Calculated properties

Calculations on Er-doped, O-deficient tetragonal HfO2 (P42/nmc) with Er on 6.25% of cation sites and compensating vacancies on 1.56% of O sites (lattice-matched to the polar phase's (001) plane under -2% biaxial strain, own minimum-energy orientation, cation disorder from a single Hf30Er2O63 SQS) with GGA-PBEsol (remark: the same calculation in r2SCAN+rVV10 missed its lab check) yield an energy above the polar Pca2_1 film of 30.7 meV per formula unit.

Calculations on the Re_{Nb} defect in zeta-diniobium pentoxide with r2SCAN with HSE06 band edges yield a zero-phonon line (ZPL) for hole capture at q = +1 of 2.65 eV, a reorganization energy for hole capture by the q = +1 defect of 0.78 eV, a mean phonon energy E_ph for capture of a hole by the +1 charge state of 82 meV, a lower-bound estimate of the Huang–Rhys parameter S for hole trapping in charge state +1 of 9.4, a classical activation barrier to radiationless hole capture at a centre of charge +1 of 1.13 eV and a PL band width W(300 K) for hole capture by the +1 state of 0.62 eV.